W(110) surface with a 1/2 ML (2×1) oxygen overlayer in threefold sites, surface W atom (bonded to O and 10 W, and to Cl and Mo of the adsorbate; 1.0 Å below the adsorbate-free surface's top heavy atom) beside reacted MoO2Cl2 (split into ClMoO2 (on W) and Cl (on W)), surface coverage 0.88 nm⁻² by PBEsol ΔSCF on r²SCAN+rVV10 geometries (remark: its lab check passed, but had no case like this; other products may be lower) → W 4f7/2 binding energy (referenced to the Fermi level, calibrated to one measured line) 31.61 eV, binding energy offset of the tungsten 4f7/2 photoemission peak from the substrate's own peak 0.22 eV